non-crystalline SiO$_2$ carrying 4.1 OH per nm² of surface, surface O atom (bonded to 2 Si, and to Zr of the adsorbate; 1.2 Å below the adsorbate-free surface's top heavy atom; one of 2 alike) beside intact adsorbed Zr(NMe2)4, θ = 0.69 nm⁻²
functional: r2SCAN+rVV10
remark: one small patch, and a learned potential made the glass; the surface is metastable, as it has a lower form; at best metastable, as a reacted form is lower
shortest bond length O-Si: 1.62 Å
longest bond length O-Si: 1.68 Å
bond length O-Zr (to the adsorbate): 2.51 Å